| crystal | symmetry | system | theory | remark | result |
|---|---|---|---|---|---|
| clean GaN(10$\bar{1}$0) surface | - | ordered monolayer of the amine C8H19N (R-NH2 → RNH2*, R = octyl), 3.04 molecules per square nanometre, with 1 in the computational cell | BEEF-vdW on rev-vdW-DF2 geometries | this kind of calculation missed its lab check; such changes were mostly too negative; protons moved, so the layer isn't quite the equation's product | WF shift vs. uncoated substrate (flat-band vacuum-level step) -0.65 eV |
| wurtzite-phase Al$_{0.86}$B$_{0.14}$N (0001) layer between two grounded N-terminated WN (0001) contacts | - | 8 cation monolayers (ML), ordered zigzag-chain arrangement of the rarer cation, NiAs-type WN lattice-matched to the film by strain, ideal abrupt interfaces, one domain, counting starts at the interface at the tail of P | r²SCAN+rVV10 | not checked against measurements; the electrode is strained by up to 5.5%; an electrode reconstructed | layer-projected DOS at the Fermi energy, cation layer 7 0.0039 per eV per cation; layer-projected DOS at the Fermi energy, cation layer 8 0.0040 per eV per cation |
| α-cristobalite SiO2(101) with 4.9 F per nm² | - | Sn atom (bonded to 4 N) of intact adsorbed Sn(NMe2)4, coverage 0.61 per nm² | HSE06 ΔSCF on r²SCAN+rVV10 geometries | not checked against measurements | Sn 3d5/2 BE shift referenced to Sn bonded to 4 N in the free tetrakis(dimethylamino)tin molecule 1.24 eV |
| Al-vacancy defect near the interface of pseudomorphically strained Al$_{0.5}$Ga$_{0.5}$N on GaN(0001) | - | interface 2: N-polar GaN(000$\bar{1}$) in contact with Al$_{0.5}$Ga$_{0.5}$N, site 1.0 Å into Al$_{0.5}$Ga$_{0.5}$N with 4 N neighbours | TASK | one site in one model; the defect moves or rebonds away from this site; not converged with the cell's size; the same calculation in HSE06 missed its lab check | (+3/0) charge transition level above the VBM of GaN 0.03 eV |
| monoclinic zirconium(IV) oxide | #14 | complex of a substitutional nitrogen impurity at the oxygen site and a substitutional nitrogen impurity at the oxygen site (NO–NO), charge +2, spin 1, on the O site with 3 Zr at a mean 2.09 Å and the O site with 3 Zr at a mean 2.09 Å, about C1 symmetry, nucleus: N with 1 N at 1.26 Å and 3 Zr at 2.29 to 2.38 Å, part of the defect, 1.26 Å from the atom with the most spin | PBEsol on HSE06 geometries | the ground state is unsure | isotropic hyperfine parameter A$_{iso}$ of ¹⁴N 5.42 MHz; axial part b of the ¹⁴N hyperfine interaction (A∥ = a$_{iso}$ + 2b) -8.54 MHz; e²Qq/h (¹⁴N) -1.14 MHz; spin-up minus spin-down electron count in the atom's Voronoi cell 0.683 electrons |
| hydrolysis of the Si–O bond of Si(OH)$_2$F-OH in aqueous solution | - | model with 3 extra explicit waters, reacting associatively in pure water | DLPNO-CCSD(T)/CBS//B3LYP-D4 plus ωB97M-V/SMD solvation | this method missed its lab check; in ωB97M-V/SMD it lies below a neighboring minimum, so is no barrier from that side | ΔG(TS3, H transfer) vs. separated reactants at 25 °C 51.6 kJ mol⁻¹ |
| SiF(CH$_3$)$_2$(ads) → Si(CH$_3$)$_2$(ads) + F(ads) on the Pt(111) surface | - | - | r²SCAN+rVV10//rev-vdW-DF2 | the same calculation in rev-vdW-DF2 missed its lab check | activation energy (E$_a$) relative to the adsorbed reactant state 1.53 eV |
| bixbyite In2O3 | Ia-3 | Be on In's site, charge +1, spin 1, on the In site with 6 O at a mean 2.19 Å, about C1 symmetry, nucleus: In with 6 O at 2.11 to 2.20 Å, 2.17 Å from the atom with the most spin | HSE06 | a lower, rearranged state exists | quadrupolar coupling constant C$_Q$ of ¹¹⁵In -156 MHz; η$_{EFG}$ 0.31; spin-up minus spin-down electron count in the atom's Voronoi cell -0.009 electrons; net s-electron spin within the atom's projector augmented-wave sphere -0.005 electrons; atomic p spin population ρ$_p$ (PAW sphere) -0.007 electrons; d-orbital spin population in the atom's PAW sphere -0.001 electrons |
| a-InZnO (In:Zn = 5:1) | - | O atom (bonded to 3 In; 3.79 Å from the defect) at interstitial H (charge -1; as a hydroxyl; nearest metals Zn at 2.2 Å, In at 2.3 Å, In at 2.6 Å, In at 2.8 Å and In at 3.4 Å) | LAK on r²SCAN geometries | such values missed their lab check; a learned potential made the glass; it may ionize in a larger cell; metals trap two of the electrons, and in HSE06 such forms are almost never as stable as charge +1 | nuclear quadrupole coupling constant C_Q of ¹⁷O 5.13 MHz |
| orthorhombic molybdenum mononitride | #62 | bound Cl–vacancy pair, with the vacancy on the Mo site,, V_Mo-trapped Cl, 5 Mo/6 N coordination, host N relaxed away from lattice sites, V_Mo formation counted, referenced to Cl$_2$(g) and pure Mo | RPBE on rescaled r²SCAN geometries | not checked against measurements; the defect's cell may have distorted, which slightly raises its energy | heat of solution without zero-point correction 4.77 eV; ZPE-corrected solution energy (ZPE from r2SCAN) 4.81 eV |
| Ti2N | P42/mnm | interstitial Ar, another low site, Ar next to 8 Ti and 4 N, 1.93 Å from the nearest ideal Ti site | r²SCAN | - | net Bader charge of argon -0.39 e; Ar Bader volume 14.3 Å3 |
| reaction Ir(CH2CHCHCH2)(Cp)* → Ir(Cp)* + CH2CHCHCH2* on Ir(211) precovered with 7.7 CO per nm² | - | supercell area of 1.82 nm² | RPBE//rev-vdW-DF2 | the saddle has no imaginary mode on a rigid slab | E$_{TS}$ − E(gas-phase reactant) 1.01 eV; transition-state energy relative to that on the clean surface, both referenced to the gas phase 2.71 eV |